First-principles data

At the PW6B95-D3(BJ)//ωB97X-D3(BJ) level, the protonolysis reaction TiCl<sub>3</sub>F(g) + HCl(g) → TiCl<sub>4</sub>(g) + HF(g) (remark: the same calculation in ωB97M-V missed its lab check on activation energies) shows an activation enthalpy at 298 K (from separated reactants, singlet path) of 54.7 kJ/mol.
At the r²SCAN-D4//ωB97X-D3(BJ) level, the protolysis reaction ReF<sub>6</sub>(g) + (CH<sub>3</sub>)<sub>3</sub>CNH<sub>2</sub>(g) → Re((CH<sub>3</sub>)<sub>3</sub>CNH)F<sub>5</sub>(g) + HF(g) (remark: the same calculation in ωB97M-V missed its lab check on activation energies; strong spin-orbit coupling is left out) shows an activation enthalpy at 298 K (from separated reactants, doublet path) of 35.8 kJ/mol.